Computed values

With B2GP-PLYP-D3(BJ)//ωB97X-D3(BJ), we obtain for dissociative electron attachment to gas-phase FeO(OH)2 producing FeO(OH)⁻ and OH (remark: not checked against measurements; the double hybrid and the other functionals disagree; spin-contaminated) a thermochemical threshold energy at 0 K of -0.13 eV.

With B2GP-PLYP-D3(BJ)//ωB97X-D3(BJ), we obtain for the gas-phase dissociative ionization e⁻ + Zn(OH)(acac) → Zn(OH) + acac⁺ (rearranged) + 2 e⁻ (acac: acetylacetonato) (remark: not checked against measurements) a thermochemical threshold energy at 0 K of 12.52 eV.

Calculations on the electron-induced dipolar dissociation of gaseous CH3CHF2 into H⁻ and CH3CF2⁺ (parent molecule: 1,1-difluoroethane) with r²SCAN-D4//ωB97X-D3(BJ) (remark: not checked against measurements) yield a thermochemical threshold energy at 0 K of 11.13 eV.

With PBE0-D3(BJ)//ωB97X-D3(BJ), we obtain for the gas-phase dissociative ionization e⁻ + CH2tBu → CH3C(CH)(CH3)2 + H⁺ + 2 e⁻ (parent molecule: neopentyl radical) (remark: not checked against measurements; a ground state's spin is unsure) a thermochemical threshold energy at 0 K of 18.15 eV.

With ωB97M-V//ωB97X-D3(BJ), we obtain for the gas-phase ion-pair formation e⁻ + Hf(NMe2)(OH) → Hf(OH)⁺ + NMe2⁻ + e⁻ (remark: not checked against measurements; spin-contaminated) a thermochemical threshold energy at 0 K of 9.80 eV.

Calculations on the gas-phase dissociative ionization e⁻ + AlCl2 → AlCl + Cl⁺ + 2 e⁻ with B2GP-PLYP-D3(BJ)//ωB97X-D3(BJ) (remark: not checked against measurements) yield a thermochemical threshold energy at 0 K of 15.88 eV.

With r²SCAN-D4//ωB97X-D3(BJ), we obtain for the gas-phase dissociative electron attachment e⁻ + BMe2(NSi2H6) → BMe2⁻ + NSi2H6 (remark: not checked against measurements) a thermochemical threshold energy at 0 K of 5.52 eV.

With B2GP-PLYP-D3(BJ)//ωB97X-D3(BJ), we obtain for the gas-phase dissociative electron attachment e⁻ + Zn(OH)(hfac) → Zn(hfac)⁻ + OH (hfac: hexafluoroacetylacetonato) (remark: not checked against measurements) a thermochemical threshold energy at 0 K of 1.72 eV.